{"formula": "Ru₂LaGe₂B", "sg": "P4/mmm, #123", "xc": "DFT-r2SCAN", "mean interband ε2 from 800 to 2500 nm": 22}
{"formula": "Ta3VFe2", "sg": "P4/mmm", "xc": "DFT-r2SCAN", "mean interband ε2 from 800 to 2500 nm": 49}
{"formula": "LaPtH₅ (lanthanum platinum hydride)", "sg": "C2/c, #15", "xc": "DFT-r2SCAN", "mean interband ε2 from 800 to 2500 nm": 5.6}
{"formula": "Zr₄InAlC₂ (zirconium indium aluminum carbide)", "sg": "P6̄m2, #187", "xc": "DFT-r2SCAN", "mean interband ε2 from 800 to 2500 nm": 21}
{"formula": "La₄GeAs₂", "sg": "I4̄2d, #122", "xc": "r²SCAN+rVV10", "mean interband ε2 from 800 to 2500 nm": 15}
{"formula": "NbHfCAs", "sg": "P6₃mc, #186", "xc": "DFT-r2SCAN", "mean interband ε2 from 800 to 2500 nm": 38}
{"formula": "Pd₃Pt₃Ag₂ intermetallic", "sg": "C2/m, #12", "xc": "DFT-r2SCAN", "mean interband ε2 from 800 to 2500 nm": 60}
{"formula": "Mo₂FeGaN (molybdenum iron gallium nitride)", "sg": "P4/mmm, #123", "xc": "DFT-r2SCAN", "mean interband ε2 from 800 to 2500 nm": 37}